Computed values

At the PBE level, ordered In0.5Ga0.5Te(11-20) surface in R-3m (4.3 Å film) shows an electron affinity of 4.70 eV.

At the PBE+D3(BJ) level, the cadmium mercury zinc telluride Cd3HgZnTe5 in Cm shows a calculated smallest direct gap of 0.476 eV.

At the MACE-MPA-0 (machine-learned potential) level, an O-on-N substitution (site 2 of 4) in Mg2GeSiN4 in Pc (1 in 16) shows a substitution energy of -2.35 eV.

According to PBEsol, ordered PdGe0.5Si0.5(100) surface in Pmn21 (7.0 Å film) has a work function of 4.56 eV.